Calculated properties

O4SnV (Cmmm), 1 + 1 superlattice; AM05; largest spin moment on one atom: 0.990 μB
AuIn (P63/mmc); r2SCAN; density of states within about 0.4 eV of the Fermi level: 0.402 states/eV per atom; shear modulus (Hill average): 11.31 GPa; Young's modulus (Hill average): 32.50 GPa; elastic constant C11: 88.22 GPa; elastic constant C12: 84.76 GPa; elastic constant C13: 76.50 GPa
NaCl-type gallium monotelluride; r2SCAN; lattice constant a: 5.859 Å; density: 6.517 g/cm³; mean distance to the nearest neighbour: 2.929 Å; mean distance from Ga to its 6 nearest neighbours: 2.929 Å [experimental value: GaTe (monoclinic, C2/m): density = 5.44 g/cm³]
CoFeHf2Ni2Zr2 (Amm2), 2 + 2 superlattice; PBEsol; computed band gap: 0.00 eV
TaMo3 (P4/mmm); LDA; density of states within about 0.4 eV of the Fermi level: 0.526 states/eV per atom
LaCuAuGe2 (I-4m2); r2SCAN; density of states within about 0.4 eV of the Fermi level: 0.258 states/eV per atom
Fe4GeSiTi2 (P4/nmm), 2 + 2 superlattice; PET-OMat-S+D3(BJ) (machine-learned potential); shear modulus (Hill average): 150.2 GPa; Young's modulus (Hill average): 371.6 GPa; Poisson's ratio (Hill average): 0.237; longitudinal speed of sound in a polycrystal: 7.552 km/s; transverse speed of sound in a polycrystal: 4.432 km/s; elastic Debye temperature: 649.9 K
CaGePd2Si (P4/nmm); MACE-MPA-0 (machine-learned potential); volume: 18.5 Å³ per atom